Crystal  System  Theory  Remark  C_Q (e²qQ/h) of ¹⁷O [MHz]
amorphous phase of In-Ga-Zn-O with 1:3:6 cation stoichiometry  O atom (bonded to 1 Ga and 3 Zn; 2.92 Å from the defect) at an O vacancy holding two H (charge +2; as one H on metal and a hydroxyl; the missing O was bonded to 2 Ga and 1 Zn; nearest metals Ga at 1.8 Å, Ga at 1.9 Å, Zn at 2.6 Å, Zn at 3.2 Å and Ga at 3.4 Å)  HSE06 on r²SCAN geometries  such values missed their lab check; a learned potential made the glass  -3.81